r²SCAN+rVV10 run on LuBiTe3 in R3m, (0001) surface (remark: may be polar) finished: surface energy σ = 0.23 J m-2
DFT (r2SCAN) run on IrB3 in #194, (10-11)-oriented surface finished: surface energy σ = 1.88 J m-2
r²SCAN+U+rVV10 run on Cu5O2(PO4)2 in #2, (11-1)-oriented surface finished: surface energy σ = 1.07 J m-2
DFT (r2SCAN) run on MgHg2Te3 in Cc, (101) surface finished: surface energy σ = 0.22 J m-2
DFT (r2SCAN) run on ZrFe6Ge6 in #191, (11-20)-oriented surface finished: surface energy σ = 1.57 J m-2
DFT (r2SCAN) run on Pd7Ge in #225, (110)-oriented surface finished: surface energy σ = 1.62 J m-2
DFT (r2SCAN) run on LaRh5P2 in #71, (121)-oriented surface finished: surface energy σ = 1.60 J m-2
DFT (r2SCAN) run on Cu13Ge2 in #12, (20-1)-oriented surface finished: surface energy σ = 1.44 J m-2